DFT results

[r2SCAN, against HSE06's band edges] SrPbSe2 [Fd-3m], Na on Sr's site: peak emission energy Eem of the defect = 1.86 eV, classical carrier capture barrier ΔEb = 1.84 eV